{"compound": "Hf6Zr3N", "space_group": "Cmc21", "method": "DFT-r2SCAN", "elastic constant C44 [GPa]": 68.3, "elastic constant C55 [GPa]": 67.0, "elastic constant C66 [GPa]": 66.0}
{"compound": "BaNi2Al5", "space_group": "Immm", "method": "DFT-r2SCAN", "elastic constant C11 [GPa]": 162, "elastic constant C12 [GPa]": 50.6, "elastic constant C13 [GPa]": 23.9, "elastic constant C22 [GPa]": 170, "elastic constant C23 [GPa]": 46.7, "elastic constant C33 [GPa]": 110}
{"compound": "Y6AsS5", "space_group": "C2/m", "method": "DFT-r2SCAN", "elastic constant C46 [GPa]": 32.9}
{"compound": "CoIr2Ge4", "space_group": "C2/m, #12", "method": "DFT-r2SCAN", "elastic constant C46 [GPa]": -5.8}
{"compound": "C13H10ClNO3S", "space_group": "P-1, #2", "method": "r2SCAN+rVV10", "elastic constant C11 [GPa]": 21.7, "elastic constant C12 [GPa]": 9.2, "elastic constant C13 [GPa]": 8.8, "elastic constant C22 [GPa]": 22.5, "elastic constant C23 [GPa]": 11.1, "elastic constant C33 [GPa]": 21.4}
{"compound": "CaCu2Sn2", "space_group": "C2/m", "method": "DFT-r2SCAN", "elastic constant C11 [GPa]": 111, "elastic constant C12 [GPa]": 42.4, "elastic constant C13 [GPa]": 46.1, "elastic constant C22 [GPa]": 110, "elastic constant C23 [GPa]": 45.1, "elastic constant C33 [GPa]": 139}
{"compound": "Cu5Mn2(PO4)4(OH)2", "space_group": "P-1", "method": "r2SCAN+U", "elastic constant C45 [GPa]": 2.1, "elastic constant C46 [GPa]": 7.3, "elastic constant C56 [GPa]": -8.5}
{"compound": "CaBiRhO6", "space_group": "P-31c, #163", "method": "DFT-r2SCAN", "elastic constant C11 [GPa]": 214, "elastic constant C12 [GPa]": 116, "elastic constant C13 [GPa]": 64.8, "elastic constant C33 [GPa]": 92.3, "elastic constant C44 [GPa]": 46.2, "elastic constant C15 [GPa]": 12.2}
{"compound": "C4H5F2NO2", "space_group": "P21/c, #14", "method": "r2SCAN+rVV10", "elastic constant C44 [GPa]": 8.3, "elastic constant C55 [GPa]": 7.4, "elastic constant C66 [GPa]": 10.8, "elastic constant C15 [GPa]": -0.8, "elastic constant C25 [GPa]": 2.4, "elastic constant C35 [GPa]": -0.8}
{"compound": "GdRuB2", "space_group": "Pnma, #62", "method": "DFT-r2SCAN", "elastic constant C11 [GPa]": 310, "elastic constant C12 [GPa]": 86.6, "elastic constant C13 [GPa]": 121, "elastic constant C22 [GPa]": 361, "elastic constant C23 [GPa]": 128, "elastic constant C33 [GPa]": 304}
{"compound": "C3H4KN3O4", "space_group": "C2/m", "method": "r2SCAN+rVV10", "elastic constant C44 [GPa]": 2.4, "elastic constant C55 [GPa]": 25.2, "elastic constant C66 [GPa]": 4.2, "elastic constant C15 [GPa]": 20.1, "elastic constant C25 [GPa]": 1.2, "elastic constant C35 [GPa]": 6.3}
{"compound": "PtGa2Al6", "space_group": "Immm, #71", "method": "DFT-r2SCAN", "elastic constant C44 [GPa]": 63.3, "elastic constant C55 [GPa]": 29.5, "elastic constant C66 [GPa]": 68.7}